Simulation summary

compound  symmetry  system  functional  remark  result
Pt2GaSi  P21/m  neutral Ga interstitial, 32-atom cell  rev-vdW-DF2  -  DOS within ~0.4 eV of EF 0.224 states/eV per atom
Pt₂Al₃  P3̄m1, No. 164  Mo-for-Pt substitution, 1 in 18  HSE06  -  DOS within ~0.4 eV of EF 0.232 states/eV per atom
ZrTaSe₄  P3̄m1, No. 164  Br-for-Se substitution (next to 3 Ta), 1 in 16  r²SCAN+SOC  -  DOS within ~0.4 eV of EF 0.311 states/eV per atom
NbNi₄Ag  F4̄3m, No. 216  -  PBEsol  -  DOS within ~0.4 eV of EF 0.747 states/eV per atom; modulus of rigidity (Hill average) 103.4 GPa; Hill Young's modulus EH 268.4 GPa; elastic stiffness c11 335.0 GPa; elastic stiffness c12 164.2 GPa; elastic stiffness c44 117.5 GPa
FeCo₄Al₃  P4/mmm, No. 123  neutral Fe vacancy, 32-atom cell  rev-vdW-DF2  -  DOS within ~0.4 eV of EF 0.585 states/eV per atom; spin polarization around the Fermi energy -4.47 %; total magnetic moment per cell 14.02 μB; maximum local spin moment 2.737 μB
AuAg₂Sn  P4/mmm, No. 123  neutral Ag-on-Au antisite defect, 32-atom cell  PBEsol  -  DOS within ~0.4 eV of EF 0.305 states/eV per atom
KNp₂Se₆  Immm, No. 71  -  PBEsol  -  DOS within ~0.4 eV of EF 1.366 states/eV per atom; spin polarization around the Fermi energy 93.05 %; maximum local spin moment 3.122 μB
ZrTe3  P21/m  S substituting for Te (site 1 of 3), 1 in 24  rev-vdW-DF2  -  DOS within ~0.4 eV of EF 0.280 states/eV per atom
Ca2Pt3AlSi4  C222  Ir substituting for Pt (4-fold site), 1 in 9  optB88-vdW  -  DOS within ~0.4 eV of EF 0.384 states/eV per atom
La₄Te₂SeS  P2/m, No. 10  -  r2SCAN  -  DOS within ~0.4 eV of EF 0.506 states/eV per atom; modulus of rigidity (Hill average) 32.57 GPa; Hill Young's modulus EH 83.80 GPa; Poisson's ratio (Hill) 0.286; polycrystalline longitudinal sound velocity 4.168 km s⁻¹; aggregate shear-wave velocity VS 2.280 km s⁻¹
Nb₁₀Ga₃Sn₃  P1, No. 1  neutral Nb vacancy (next to 1 Ga, 2 Nb and 3 Sn), 32-atom cell  r2SCAN  -  DOS within ~0.4 eV of EF 0.586 states/eV per atom
Ta2Pd9Ga  P4/mmm  neutral Ta vacancy, 24-atom cell  SOGGA  -  DOS within ~0.4 eV of EF 0.549 states/eV per atom
AuInSn  P42/mmc  Mg substituting for Sn, 1 in 8  PBEsol  -  DOS within ~0.4 eV of EF 0.361 states/eV per atom
Zr₆AlGaP  P6̄, No. 174  -  LAK  -  DOS within ~0.4 eV of EF 0.798 states/eV per atom
Hf5TiZr2O2  I4/mmm  -  LAK  -  DOS within ~0.4 eV of EF 0.667 states/eV per atom
Sr3LaFe4O12  Im-3m  -  r²SCAN+rVV10  -  DOS within ~0.4 eV of EF 0.212 states/eV per atom; maximum local spin moment 3.400 μB
AgCu₆  I4/mmm, No. 139  -  LDA  -  DOS within ~0.4 eV of EF 0.284 states/eV per atom
enargite-type Cu₃SbS₄  -  Nb-for-Sb substitution, 1 in 4  optB88-vdW  -  DOS within ~0.4 eV of EF 0.250 states/eV per atom
Re₃CdGe₂  P6/mmm, No. 191  -  r2SCAN  -  DOS within ~0.4 eV of EF 0.583 states/eV per atom; modulus of rigidity (Hill average) 86.48 GPa; Hill Young's modulus EH 226.3 GPa; elastic stiffness c11 361.5 GPa; elastic stiffness c12 156.1 GPa; elastic stiffness c13 105.6 GPa
Sn₂Ge₃  C2, No. 5  Si-for-Sn substitution (next to 2 Ge and 2 Sn), 1 in 12  r²SCAN+rVV10  -  DOS within ~0.4 eV of EF 0.034 states/eV per atom
tungsten mononitride (WN)  Pm3̄m, No. 221  O-for-N substitution, 1 in 12  PBEsol  -  DOS within ~0.4 eV of EF 0.301 states/eV per atom
La₆BiO₁₂  R3̄, No. 148  Cl-for-O substitution (next to 1 Bi), 1 in 24  HSE06  doubtful: the cell isn't fully relaxed  DOS within ~0.4 eV of EF 0.540 states/eV per atom
TiNbCo₄Ag₂  P4̄m2, No. 115  Ta-for-Nb substitution, 1 in 4  r2SCAN  doubtful  DOS within ~0.4 eV of EF 0.641 states/eV per atom; spin polarization around the Fermi energy -23.55 %; total magnetic moment per cell 3.47 μB; maximum local spin moment 1.278 μB
AlB2-type ScB2  P6/mmm  Ca substituting for Sc, 1 in 8  TM  -  DOS within ~0.4 eV of EF 0.293 states/eV per atom
triclinic copper(II) tungstate  -  Ru-for-Cu substitution, 1 in 4  HISS  not the ground state; doubtful: the cell isn't fully relaxed  DOS within ~0.4 eV of EF 0.002 states/eV per atom; total magnetic moment per cell 3 μB; maximum local spin moment 0.832 μB
Y₃Mn₂Ge₇  P2/m, No. 10  neutral Ge vacancy (site 3 of 4), 24-atom cell  HISS  -  DOS within ~0.4 eV of EF 0.361 states/eV per atom; spin polarization around the Fermi energy -16.03 %; total magnetic moment per cell 13.11 μB; maximum local spin moment 3.764 μB
PtCoO₂ delafossite  -  As-for-Co substitution, 1 in 7  TPSS  -  DOS within ~0.4 eV of EF 0.469 states/eV per atom
CaPd₂Ga₃  P6/mmm, No. 191  neutral Ca self-interstitial, 36-atom cell  SG4  -  DOS within ~0.4 eV of EF 0.427 states/eV per atom
Ca₂PtAu  Fm3̄m, No. 225  Zr-for-Ca substitution, 1 in 16  r²SCAN+SOC  -  DOS within ~0.4 eV of EF 0.480 states/eV per atom
La₅SnGe₂  Fmmm, No. 69  neutral La vacancy (8-fold site), 32-atom cell  HSE06  -  DOS within ~0.4 eV of EF 0.705 states/eV per atom
HfTa₂AlC₂  P6₃/mmc, No. 194  -  LDA  -  DOS within ~0.4 eV of EF 0.279 states/eV per atom
Zr₄PtGa  I422, No. 97  -  rev-vdW-DF2  -  DOS within ~0.4 eV of EF 1.091 states/eV per atom